{"formula": "YTaC2", "sg": "R-3m", "case": "(11-20) surface, 9.7 Å film", "xc": "RPBE", "density of states N(E) averaged over approximately E_F ± 0.2 eV [states/eV per atom]": 0.253}
{"formula": "CdI2-type ferrous iodide", "case": "nanosheet, 2 monolayers", "xc": "LDA", "density of states N(E) averaged over approximately E_F ± 0.2 eV [states/eV per atom]": 1.301, "near-E_F spin polarization [%]": -94.97, "largest on-site spin moment [μ_B]": 3.383}